Simulation summary

- 2H-stacked MoTe₂ (P63/mmc) in which arsenic substitutes for 1% of the tellurium atoms (impurity density 2.6×10²⁰ cm⁻³), layered bulk, neutral dopants in a periodic supercell, undoped r2SCAN+rVV10 lattice parameters, without SOC: LAK on r2SCAN+rVV10 geometries (remark: not checked against measurements) number of free holes per dopant atom 1
- product complex of the gas-phase protolysis Hf(N(CH3)2)3Cp + CH3OH → Hf(N(CH3)2)2(CH3O)Cp + HN(CH3)2, calculated as a singlet: r2SCAN-D4//ωB97X-D3(BJ) (remark: not checked against measurements) H − H(separated reactants) at 298 K -106.5 kJ mol⁻¹
- Ar at the Σ13 (510)[001] symmetric tilt grain boundary in bcc Mo, substituting for Mo 0.8 Å from the boundary plane, one solute atom per 0.76 nm²: r²SCAN (remark: this method missed its lab check; the solute relaxes over 1 Å off that site) segregation energy relative to a substitutional site in bulk Mo (negative = favorable segregation) -2.50 eV
- slab of Ge(110) whose top-layer atoms are each capped with one H, etch step (*Ge)(*GeH)Ge(OH)2 + H2O(g) → (*GeH)Ge(OH)3 + *GeH (H2O breaking the Ge-Ge back bond; once the site has reacted with 1 H2O), periodic slab with a lateral area of 1.36 nm²: transition-state theory on RPBE//r2SCAN+rVV10 (remark: r2SCAN+rVV10 missed its lab check on barriers) log10 reaction rate (s⁻¹ per free site, from gas, 1 Torr, 25 °C) -10.9, log10 reaction rate (s⁻¹ per free site, from gas, 1 Torr, 250 °C) -5.0, log10 reaction rate (s⁻¹ per free site, from gas, 1 Torr, 600 °C) -1.7